Calculated properties

[HSE06] LiNiSO4F in No. 2: calculated widest gap near the Fermi level = 5.655 eV, calculated gap between filled and empty levels = 5.655 eV, largest spin moment on one atom = 1.780 μB
[MS-B86bl] BeHgGeSe4 in No. 82, In-for-Ge substitution (In_Ge), 1 out of 5: calculated widest gap near the Fermi level = 1.030 eV, calculated gap between filled and empty levels = 0.000 eV